At the HSE06 level, MgNa$_{2}$S$_{4}$Ti (No. 82) shows a calculated band gap of 3.4 eV.
At the DD-r²SCANH with spin-orbit coupling level, NaAlSeS (Pna21) shows a calculated band gap of 5.1 eV.